Calculated properties

At the SOGGA level, Ba3 Mg1 O1 (Pm3̄m) shows a volume of 32.9 Å³ per atom.

According to PBEsol, Sn3PbS8 (P422) has a density of states within about 0.4 eV of the Fermi level of 0.072 states/eV per atom, a shear modulus (Hill average) of 23.17 GPa, a Young's modulus (Hill average) of 61.61 GPa, a highest zone-centre vibration of the computed cell of 471.6 cm⁻¹, a Poisson's ratio (Hill average) of 0.330 and a longitudinal speed of sound in a polycrystal of 4.206 km/s.